According to r²SCAN, FeSi-type ruthenium monosilicide (temperature: 600, doping: 21) has a N_v*K* (n-type, n = 10²¹ cm⁻³, T = 600 K) of 7.1, a peak σS² along the most favorable axis relative to σS² along the least favorable axis at equal n-type doping (600 K) of 1.0, a Fermi surface complexity factor at a hole concentration of 10²¹ cm⁻³ and 600 K of 3.0 and a thermoelectric power factor (PF) anisotropy ratio, best/worst axis, with hole doping optimised for the best axis (T = 600 K) of 1.0.